Calculated properties

According to ωB97M-V//ωB97X-D3(BJ), the gas-phase ion-pair formation e⁻ + HfEtCl → HfEt⁺ (rearranged) + Cl⁻ + e⁻ (remark: not checked against measurements; the spin-orbit correction may lower a closed shell slightly too much; spin-contaminated) has a thermochemical reaction threshold ΔE(0 K) of 7.95 eV.

According to PBE0-D3(BJ)//ωB97X-D3(BJ), the gas-phase dissociative electron attachment e⁻ + Ta(NtBu)H3 → Ta(NtBu)H2 + H⁻ (remark: not checked against measurements) has a thermochemical reaction threshold ΔE(0 K) of 2.71 eV.

At the PBE0-D3(BJ)//ωB97X-D3(BJ) level, the gas-phase ion-pair formation e⁻ + AsOBr → AsBr⁺ + O⁻ + e⁻ (remark: not checked against measurements) shows a thermochemical reaction threshold ΔE(0 K) of 12.34 eV.

According to PBE0-D3(BJ)//ωB97X-D3(BJ), the gas-phase electron-impact dissociative ionization e + WF5(OH) → WF4(OH)⁺ + F + 2e (remark: not checked against measurements) has a thermochemical reaction threshold ΔE(0 K) of 13.17 eV.